formula & symmetry & method & density [g/cm³] & energy above competing phases [meV/atom] & cohesive energy [eV/atom] \\
\hline
ordered Sn$_{0.875}$Si$_{0.125}$O$_{2}$ & Immm, orthorhombic & r²SCAN & 6.69 & 71 & 4.98 \\